Simulation summary

formula  symmetry  method  result
GeSnO$_4$  No. 11  DFT-PBEsol  density 5.793 g/cc; mean nearest-neighbor separation 1.930 Å; cell length a 3.877 Å; unit cell dimension b 3.868 Å; unit cell dimension c 9.762 Å; angle between the a and c axes of the conventional cell 90.46 deg
Ca$_2$H$_2$ClBr  No. 99  optB88-vdW  enthalpy of formation -1.80 eV atom⁻¹